Calculated properties

Task: estimate the PET-OMAD-S (machine-learned potential) result for the (11-20) surface of MoP [P-6m2] (8.0 Å film).
Answer: E_surf 2.55 J m⁻²